DFT results

a polycrystalline face-centred cubic Ag wire with a 1-nm nonconductive liner (AR = 2 (depth/width), T = 295 K, fully diffuse walls (p = 0), grain size equal to line width) was studied in r²SCAN + a Boltzmann-Landauer line model (remark: not checked against measurements; some of the line model's inputs missed their lab checks; the grain boundaries' resistance may not be converged; the grain boundaries' resistance may depend on the cell), where its resistance per unit length for a 8 nm wide trench equals 1570 Ω/μm, its resistance per unit length for a 10 nm wide trench equals 735 Ω/μm, its resistance per unit length for a 15 nm wide trench equals 203 Ω/μm, its resistance per unit length for a 20 nm wide trench equals 86.2 Ω/μm, its resistance per unit length for a 50 nm wide trench equals 7.02 Ω/μm and its resistance per unit length for a 12 nm wide trench equals 407 Ω/μm.